Calculated properties

With r²SCAN+rVV10, we obtain for Pt(110) [Fm-3m] on TiW(111) [Fd-3m] [bcc (111)], coincidence cell 4 a work of separation W_sep of 7.51 J m⁻², a minimum atom–atom distance between film and substrate of 2.52 angstrom and a contact potential difference of 2.10 eV.

With r²SCAN+rVV10, we obtain for Cu(100) [Fm-3m] on YP(100) [Fm-3m] a work of separation W_sep of 2.00 J m⁻², a minimum atom–atom distance between film and substrate of 2.42 angstrom and a contact potential difference of 0.595 eV.